First-principles data

| Crystal | Space group | Case | Functional | Remark | Result |
|---|---|---|---|---|---|
| HfCoGa | P$\bar{6}$2m | - | r2SCAN+DMFT at 600 K with a fixed double counting | - | relative resistivity variation (assumed scattering rate 1/τ → 0.1/τ) 81 % |
| Co2FeGa | Fm-3m | - | r2SCAN | - | reflectivity difference ΔR between polarisations at λ = 633 nm 0 points; avg. imaginary dielectric constant from band-to-band transitions (800–2500 nm) 4.6; volume-normalized absorption cross-section of a small spherical particle in water, averaged over λ = 700–1350 nm 6.1 μm² per μm³; volume-normalized absorption cross-section of a small spherical particle in water, averaged over λ = 400–700 nm 13.1 μm² per μm³ |
| Gd$_{3}$InO$_{6}$ | R$\bar{3}$ | - | r2SCAN with the gap of HSE06, with independent particles | - | imaginary refractive index k of the film at 193 nm 0.44; n$_{film}$(193 nm) 2.66 |
| ScZrBi | I4/mmm | (001) surface | r2SCAN | - | work function 2.89 eV |
| TbZrB$_{4}$ | P6/mmm | - | r2SCAN | - | TD-DFT optical penetration depth δ$_{p}$ at λ = 30.4 nm 11.8 nm; TD-DFT optical penetration depth δ$_{p}$ at λ = 58.4 nm 13.9 nm; R(30.4 nm) from TDDFT 3.48 %; R(58.4 nm) from TDDFT 8.5 % |
| Ca4Bi3 | I-43d | - | r2SCAN, with independent particles | - | imaginary refractive index k of the film at 248 nm 2.39; n$_{film}$(248 nm) 1.74 |
| YScO$_{2}$(O$_{2}$) | Cm | - | r2SCAN with independent particles and HSE06's gap, at 589 nm | - | refractive-index anisotropy Δn at 589 nm (when below the direct energy gap) 0.148; refractive index at 589 nm (for photon energies below the direct gap) 1.99 |
| tetragonal ZrOS | P4/nmm | (0 0 1) surface | r2SCAN | - | ionization potential (IP) 6.97 eV |
| GeTe$_{2}$ | I$\bar{4}$2d | (1 0 3) surface | r2SCAN+rVV10 | - | surface energy γ 0.42 J/m² |
| CuHgInTe$_{3}$ | Cm | (0 1 0) surface | r2SCAN+rVV10 | - | ionization potential (IP) 4.87 eV |
| HfTeS | P3m1 | - | r2SCAN+rVV10 | - | luminous transmittance in daylight (10 nm film) 45 %; −ε′/ε″ (633 nm) 0.13; 633 nm reflectivity 54 %; reflectivity difference ΔR between polarisations at λ = 633 nm 31 points; avg. imaginary dielectric constant from band-to-band transitions (800–2500 nm) 5.6; volume-normalized absorption cross-section of a small spherical particle in water, averaged over λ = 700–1350 nm 1.5 μm² per μm³ |
| Sr$_{3}$Al$_{2}$Ge$_{2}$ | Immm | - | r2SCAN | - | bulk modulus K 44 GPa |
| Gd3GaO6 | Cmc21 | - | Boltzmann equation in r2SCAN | - | r2SCAN BTE coherent share of κ$_{lat}$ at 300 K 7.00 %; mean relative phonon linewidth at 300 K (BTE, r2SCAN) 2.00 % |
| Sr$_{2}$Cu$_{3}$O$_{5}$ | Cmmm | - | HSE06 | without scattering by spins | phonon thermal conductivity along a at 300 K from the BTE with HSE06 force constants 8.88 W m-1 K-1; lattice thermal conductivity κ$_{b}$ at 300 K from HSE06 BTE calculations 6.03 W m-1 K-1; BTE-predicted c-direction phonon thermal conductivity κ$_{ph}$ at 300 K in HSE06 4.45 W m-1 K-1; orientation-averaged phonon thermal conductivity at 300 K excluding phonon-isotope scattering (BTE with the HSE06 hybrid functional) 6.48 W m-1 K-1; lattice thermal conductivity (LTC) along the highest-LTC direction, HSE06-BTE, 300 K 8.88 W m-1 K-1 |
| La$_{4}$Bi$_{3}$Te | I4/mmm | - | PBEsol | - | volume per atom 34.6 Å³ per atom |
| ScNi$_{4}$P$_{3}$ | P4/mmm | - | r2SCAN, from the optical spectrum | - | free-carrier plasma energy 4.94 eV |